Computed values

| Compound | Space group | System | Functional | Remark | Result | experiment |
|---|---|---|---|---|---|---|
| SrPtGa3 | Cmcm | (100) surface, 9.4 Å film | r2SCAN | doubtful | DOS near EF (about ±0.2 eV) 0.384 states/eV per atom | - |
| NbPtCu | - | (112̄0)-oriented slab, about 9 Å thick, with Ni for the outermost Cu | r2SCAN | - | DOS near EF (about ±0.2 eV) 0.819 states/eV per atom | - |
| cubic ScAuAgGa(110) surface | F4̄3m, No. 216 | 9.2 Å film | TM | - | DOS near EF (about ±0.2 eV) 0.511 states/eV per atom | - |
| trigonal ZrTi₂Te₆ | P3̄1m, No. 162 | ultrathin sheet, 2 layers | HSE06 | - | DOS near EF (about ±0.2 eV) 0.249 states/eV per atom | - |
| tetragonal LaRhPdSbAs(100) surface | P4/nmm, No. 129 | 17.9 Å film | HSE06 | - | DOS near EF (about ±0.2 eV) 0.400 states/eV per atom | - |
| orthorhombic HfTi₂C(100) surface | Cmmm, No. 65 | 4.6 Å film | r2SCAN | - | DOS near EF (about ±0.2 eV) 1.236 states/eV per atom | - |
| La₃CoAl₃Si₂ | - | (101̄0)-oriented slab, about 12 Å thick (on the ordered crystal's own axes) | rMS-RPBEl | - | DOS near EF (about ±0.2 eV) 0.546 states/eV per atom | - |
| L12 TiRh₃(111) surface | - | 8.8 Å film | HSEsol | - | DOS near EF (about ±0.2 eV) 0.693 states/eV per atom | - |
| tetragonal ZrMn₂P₂ | I4/mmm, No. 139 | - | LDA | - | DOS near EF (about ±0.2 eV) 0.824 states/eV per atom | - |
| tetragonal HfZr₃NbN₅ | I4mm, No. 107 | - | HSE06 | doubtful | DOS near EF (about ±0.2 eV) 0.291 states/eV per atom | - |
| orthorhombic Fe₃Ni₂ | Pmna, No. 53 | - | PBEsol+SOC | - | DOS near EF (about ±0.2 eV) 0.953 states/eV per atom; largest on-site spin moment 2.531 μB; largest orbital moment magnitude on any atom 0.046 μB | Fe0.6Ni0.4 (alloy, Fm-3m): ordered moment = 2.44 μB (polycrystal, for Fe, 298 K, disordered, neutron scattering) |
| VSe2 | P63/mmc | sheet, 2 layers | r2SCAN+D3(BJ) | - | DOS near EF (about ±0.2 eV) 0.345 states/eV per atom; spin polarisation of the electronic states near the Fermi level 62.60 %; largest on-site spin moment 1.270 μB | - |
| BaNi2Ge | P63/mmc | (10-10) surface, 10.7 Å film | LDA | doubtful | DOS near EF (about ±0.2 eV) 0.782 states/eV per atom | - |
| tetragonal ThRuSi₃ | I4mm, No. 107 | - | PBEsol | - | DOS near EF (about ±0.2 eV) 0.384 states/eV per atom | - |
| tetragonal HfNbSn(100) surface | I4/mmm, No. 139 | 6.0 Å film | rMS-RPBEl | - | DOS near EF (about ±0.2 eV) 1.231 states/eV per atom | - |
| monoclinic BaCaCuO₃(100) surface | C2/m, No. 12 | 12.4 Å film | r2SCAN | - | DOS near EF (about ±0.2 eV) 0.113 states/eV per atom | - |